Calculated properties

crystal, symmetry, theory, calculated band gap [eV], observed
In1 Sb1 Se1, Pm, G0W0 with spin-orbit coupling, 1.6, -
Li3ScTiV3Co5Ge5, Cm, hybrid DFT (HSE06), 1.4, -
Mo1 Te16 W7, P-6m2, hybrid DFT (HSE06), 1.4, -
CeMo2O8, P-3m1, hybrid DFT (HSE06), 3.7, -
Ba1 N4 Si1 W1, P6_3, DFT (r2SCAN), 3.1, -
F4 K2 Mo1 O2, Cm, DD-r2SCANH with spin-orbit coupling, 7.6, -
Hf1 N4 Si2, R-3m, HSE06+D3, 2.8, -
SbAsS3, Pnma, r2SCAN+rVV10, 0.9, "SbAsS3 (amorphous): optical gap = 1.93 eV (film, 298 K, indirect allowed Tauc fit, as-prepared, optical transmission)"